{"formula": "zircon-type ZrSiO₄", "case": "fluorine at the oxygen position complexed with nitrogen at the oxygen position, Q = -1, S = 1/2, point group ~Cs", "xc": "PBEsol on HSE06 geometries", "remark": "this charge is never the stable one", "spin population summed over all F atoms [electrons]": 0.03, "spin population summed over all N atoms [electrons]": 0.00, "spin population summed over all O atoms [electrons]": 0.17, "spin population summed over all Si atoms [electrons]": 0.03, "spin population summed over all Zr atoms [electrons]": 0.77}
{"formula": "beta-Ga₂O₃", "sg": "C2/m, no. 12", "case": "fluorine at the oxygen position complexed with titanium at the gallium position, +1 charge state, total spin 1/2, 3-coordinate O site (average O–Ga distance 1.91 Å) and 6-coordinate Ga site (average Ga–O distance 2.00 Å), approximate point group C1", "xc": "DD-PBE0 on HSE06 geometries", "spin population summed over all F atoms [electrons]": 0.02, "spin population summed over all Ga atoms [electrons]": 0.02, "spin population summed over all O atoms [electrons]": 0.06, "spin population summed over all Ti atoms [electrons]": 0.91}
{"formula": "α-quartz SiO₂", "sg": "P3₂21, no. 154", "case": "fluorine at the oxygen position complexed with sulfur at the oxygen position, spin-1/2 center with charge 0 and roughly C1 symmetry", "xc": "HSE", "remark": "this charge is never the stable one", "spin population summed over all F atoms [electrons]": 0.00, "spin population summed over all O atoms [electrons]": 0.26, "spin population summed over all S atoms [electrons]": 0.13, "spin population summed over all Si atoms [electrons]": 0.60}
{"formula": "ordered Hf₀.₅Zr₀.₅O₂", "sg": "Pc, no. 7", "case": "fluorine at the oxygen position complexed with titanium at the hafnium position, polar orthorhombic phase, Hf and Zr in alternate (001) planes, charge -1, spin 1, on the O site with 2 Hf and 1 Zr at a mean 2.11 Å, about C1 symmetry", "xc": "PBEsol on HSE06 geometries", "spin population summed over all F atoms [electrons]": 0.03, "spin population summed over all Hf atoms [electrons]": 0.06, "spin population summed over all O atoms [electrons]": 0.28, "spin population summed over all Ti atoms [electrons]": 1.42, "spin population summed over all Zr atoms [electrons]": 0.21}
{"formula": "GaN", "case": "iron at the gallium position complexed with a fluorine interstitial, Q = -1, S = 5/2, point group ~Cs", "xc": "r²SCAN on HSE06 geometries", "spin population summed over all F atoms [electrons]": 0.07, "spin population summed over all Fe atoms [electrons]": 4.03, "spin population summed over all Ga atoms [electrons]": 0.10, "spin population summed over all N atoms [electrons]": 0.80}